{"formula": "Li1 O3 Ta1", "sg": "R3c", "case": "LiNbO3-type structure, in hydrostatic tension", "xc": "r2SCAN", "length of the most stretched Li–O bond at 5.4% mean linear strain [Å]": 2.499, "length of the most stretched Li–O bond at 6% mean linear strain [Å]": 2.587, "length of the most stretched Li–O bond at 8% mean linear strain [Å]": 2.962}
{"formula": "Li1 Nb1 O3", "sg": "R3c", "case": "LiNbO3-type structure, in biaxial tension in (0001), equal strains in the plane, free along its normal", "xc": "r2SCAN", "separation of the lithium–oxygen neighbours most extended by the load when biaxially strained by 0% [Å]": 2.049, "separation of the lithium–oxygen neighbours most extended by the load when biaxially strained by 0.8% [Å]": 2.074, "separation of the lithium–oxygen neighbours most extended by the load when biaxially strained by 2% [Å]": 2.116, "separation of the lithium–oxygen neighbours most extended by the load when biaxially strained by 4% [Å]": 2.197}